GGA-PBEsol run on AgH2LiO2 [Pm], under 4 GPa finished: volume = 9.2 Å³/atom
GGA-PBEsol run on Ru2Ta3 [P4/mmm], (100)-plane biaxial strain: +0.5% finished: volume = 15.9 Å³/atom
DFT-LDA run on CoNiSi2 [P4mm] finished: volume = 10.9 Å³/atom
vdW-DF-cx run on FeMo [Pm-3m] finished: volume = 13.1 Å³/atom
MACE-MPA-0 (machine-learned potential) run on Hf2O9Sr3Ti [P4/mmm] finished: volume = 13.6 Å³/atom
rev-vdW-DF2 run on NbS8VW [Cm], under 1 GPa finished: volume = 25.8 Å³/atom
GGA-PBE run on zinc-blende HfC [F-43m] finished: volume = 16.0 Å³/atom
r²SCAN run on MoP4Ta2W [Pmm2] finished: volume = 15.1 Å³/atom